{"formula": "NiZn4", "sg": "P213, No. 198", "xc": "r2SCAN meta-GGA", "calculated band gap [eV]": 0.00}
{"formula": "CoRhAs", "sg": "Pnma, No. 62", "xc": "r2SCAN meta-GGA", "calculated band gap [eV]": 0.00}